Task: estimate the r²SCAN result for Hg2LuGd in P4/mmm.
Answer: electric field gradient Vzz at Hg -4.32 ×10²¹ V/m², EFG asymmetry parameter η at the Hg site 0.00, magnitude of e²qQ/h at the Hg site 40.5 MHz and highest NQR transition frequency for Hg 20.2 MHz

Q: What does r²SCAN+rVV10 give for IrCuRbBr6 in C2?
A: The electric field gradient Vzz at Ir is -3.77 ×10²¹ V/m², the EFG asymmetry parameter η at the Ir site is 0.22, the magnitude of e²qQ/h at the Ir site is 74.3 MHz and the highest NQR transition frequency for Ir is 37.5 MHz.

Q: What does r²SCAN give for Ce3NiPt2Pb2Sn in Amm2?
A: The electric field gradient Vzz at Ni is 1.75 ×10²¹ V/m², the EFG asymmetry parameter η at the Ni site is 0.18, the magnitude of e²qQ/h at the Ni site is 6.85 MHz, the highest NQR transition frequency for Ni is 3.44 MHz, the electric field gradient Vzz at Pt is 36.1 ×10²¹ V/m² and the EFG asymmetry parameter η at the Pt site is 0.34.

Q: What does r²SCAN give for CsAuSe2O8 in C2/m?
A: The electric field gradient Vzz at Au is -5.02 ×10²¹ V/m² and the EFG asymmetry parameter η at the Au site is 0.03.

Q: What does r²SCAN give for PtPd9Co2 in P4/mmm?
A: The electric field gradient Vzz at Pt is -3.96 ×10²¹ V/m² and the EFG asymmetry parameter η at the Pt site is 0.00.

Task: estimate the r²SCAN+rVV10 result for HgFr4Sb2 in R-3m.
Answer: electric field gradient Vzz at Hg -66.0 ×10²¹ V/m², EFG asymmetry parameter η at the Hg site 0.00, magnitude of e²qQ/h at the Hg site 618 MHz and highest NQR transition frequency for Hg 309 MHz

Q: What does r²SCAN give for PtRhLa2 in P2_1/m?
A: The electric field gradient Vzz at Pt is 15.6 ×10²¹ V/m² and the EFG asymmetry parameter η at the Pt site is 0.17.

Task: estimate the r²SCAN result for HgH2F4 in Fddd.
Answer: electric field gradient Vzz at Hg 4.27 ×10²¹ V/m², EFG asymmetry parameter η at the Hg site 0.06, magnitude of e²qQ/h at the Hg site 39.9 MHz and highest NQR transition frequency for Hg 20.0 MHz

Task: estimate the r²SCAN result for CdPtEu in Pnma.
Answer: electric field gradient Vzz at Pt -17.7 ×10²¹ V/m² and EFG asymmetry parameter η at the Pt site 0.90

Q: What does r²SCAN give for Zn2IrLa8 in C2/m?
A: The electric field gradient Vzz at Ir is 4.36 ×10²¹ V/m², the EFG asymmetry parameter η at the Ir site is 0.95, the magnitude of e²qQ/h at the Ir site is 86.1 MHz and the highest NQR transition frequency for Ir is 49.1 MHz.

Q: What does r²SCAN give for BiAu3 in P6_3/mmc?
A: The electric field gradient Vzz at Au is -9.13 ×10²¹ V/m², the EFG asymmetry parameter η at the Au site is 0.50, the magnitude of e²qQ/h at the Au site is 121 MHz and the highest NQR transition frequency for Au is 62.8 MHz.

Task: estimate the r²SCAN result for HgPdRh2O6 in Cmmm.
Answer: electric field gradient Vzz at Hg 15.2 ×10²¹ V/m², EFG asymmetry parameter η at the Hg site 0.71, magnitude of e²qQ/h at the Hg site 142 MHz and highest NQR transition frequency for Hg 76.9 MHz

Q: What does r²SCAN give for L12 LuPt3 in Pm-3m?
A: The electric field gradient Vzz at Pt is -7.91 ×10²¹ V/m² and the EFG asymmetry parameter η at the Pt site is 0.00.

Task: estimate the r²SCAN result for IrWB4 in P-6m2.
Answer: electric field gradient Vzz at Ir -19.3 ×10²¹ V/m², EFG asymmetry parameter η at the Ir site 0.00, magnitude of e²qQ/h at the Ir site 380 MHz and highest NQR transition frequency for Ir 190 MHz

Task: estimate the r²SCAN+rVV10 result for IrLa2Te in R3m.
Answer: electric field gradient Vzz at Ir -6.57 ×10²¹ V/m², EFG asymmetry parameter η at the Ir site 0.00, magnitude of e²qQ/h at the Ir site 130 MHz and highest NQR transition frequency for Ir 64.9 MHz

Task: estimate the r²SCAN+U result for FeHgTlF6 in P-31c.
Answer: electric field gradient Vzz at Hg 13.4 ×10²¹ V/m², EFG asymmetry parameter η at the Hg site 0.00, magnitude of e²qQ/h at the Hg site 126 MHz and highest NQR transition frequency for Hg 62.9 MHz